Computed values

formula & functional & remark & result \\
\hline
GaN channel with an a-Si$_{0.8}$Sc$_{0.2}$O$_{1.9}$ dielectric & r2SCAN meta-GGA & a learned potential made the glass & volumetric mass density of the gate dielectric 2.397 g/cc; relative permittivity of the insulating film at optical frequencies 2.375 \\
GaN channel with an a-Be$_{0.8}$Si$_{0.2}$O$_{1.2}$ dielectric & dielectric-dependent PBE0 & a learned potential made the glass & computed E$_{g}$ (insulator) 8.355 eV \\
Fm-3m CaF2(110) on Fd-3m La2Hf2O7(110) & r2SCAN+rVV10 with HSE06 band edges & - & VBO (CaF$_{2}$ relative to La$_{2}$Hf$_{2}$O$_{7}$) -2.38 eV; CBO (CaF$_{2}$ relative to La$_{2}$Hf$_{2}$O$_{7}$) 1.21 eV \\
Li$_{3}$TaO$_{4}$(001)/Sr$_{4}$P$_{2}$O(110) heterojunction & r2SCAN+rVV10 with HSE06 band edges & - & VBO (Li$_{3}$TaO$_{4}$ relative to Sr$_{4}$P$_{2}$O) -3.72 eV; CBO (Li$_{3}$TaO$_{4}$ relative to Sr$_{4}$P$_{2}$O) 0.53 eV \\
TiW/a-ZrO$_{2}$ interface & r2SCAN meta-GGA & a learned potential made the glass; this method failed a lab check: effective work function on HfO₂ & effective workfunction Φ$_{eff}$ 3.718 eV \\
Re(0001) on NbC(110) (rock salt structure) & r2SCAN+rVV10 & - & work of separation W$_{sep}$ 5.51 J/m²; min(W$_{sep}$, 2γ_metal) 5.51 J/m²; Young's contact angle 44 deg; metal–substrate distance 2.04 Å \\
6H-SiC(0001)/CaGe interface & r2SCAN with HSE06 band edges & this method failed its lab check & φ$_{Bn}$ 0.49 eV; φ$_{Bp}$ 2.42 eV \\
Ti$_{3}$InN(110)/CuGaSe$_{2}$(101) interface & r2SCAN+rVV10 & - & shortest interatomic distance across the interface 2.52 Å; interface dipole potential step ΔV -1.13 eV \\